LuSnO₂ (C2/m, monoclinic)
functional: DFT (PBEsol)
D(E) averaged from about 0.4 eV below to about 0.4 eV above EF: 0.133 states/eV per atom
highest Γ-point phonon frequency of the simulation cell: 557.6 cm-1